{"compound": "Y₂GaCu₃O₆", "space_group": "C2/m", "method": "AM05", "remark": "doubtful: it includes the strain energy of another functional's geometry", "ΔE_mix vs. R-3m YCuO₂ and R-3m GaCuO₂ [meV atom⁻¹]": 57.75}